{"compound": "Ti3MoC3N", "space_group": "R3m", "method": "PET-MAD-S 1.6 (machine-learned potential)", "c44 [GPa]": 190.1, "Voigt-Reuss-Hill Poisson ratio ν_VRH": 0.245, "speed of sound (longitudinal, polycrystalline) [km/s]": 8.914, "polycrystalline shear wave velocity [km/s]": 5.182, "θ_D from elastic constants [K]": 793.3}
{"compound": "Mn4NiIr3", "space_group": "I4/mmm", "method": "PBEsol", "c44 [GPa]": 142.1, "Voigt-Reuss-Hill Poisson ratio ν_VRH": 0.348, "speed of sound (longitudinal, polycrystalline) [km/s]": 4.772, "polycrystalline shear wave velocity [km/s]": 2.305, "θ_D from elastic constants [K]": 327.1}